DFT results

DFT-r2SCAN predicts that an In atom (with a share of the trapped electrons; neighbours O at 2.17, 2.24, 2.26, 2.26 and 2.49 Å; nearest metal In at 2.95 Å; 4.81 Å from the defect) at an O vacancy holding one H (charge -1; as H on metal; the missing O was bonded to 2 In and 1 Ga; nearest metals Ga at 1.6 Å, In at 2.1 Å, In at 2.7 Å, Ga at 3.5 Å and Ga at 3.6 Å) in amorphous InGaZnO4 (cooled at 270 K/ps) (remark: a learned potential made the glass; it may ionize in a larger cell; metals trap two of the electrons, and in HSE06 such forms are almost never as stable as charge +1) has an excess s-electron population in the atomic sphere over that of the same atom in the absence of the defect of 0.07.